Simulation summary

Within r2SCAN molecular dynamics, one impact of a neutral 25 eV Ar atom on H/Si(111) with one H atop every surface Si atom (impinging along the normal, aimed 0.1 Å from the highest Si, with the line 0.10 Å from an H atom 1.5 Å over the top and 0.10 Å from an Si atom in the top level, surface at 0 K) (remark: not checked against measurements; one trajectory, not a mean) is found to have a count of broken slab bonds among the remaining atoms after relaxation of 3 and a number of new slab bonds among the atoms that stay, after relaxing of 7.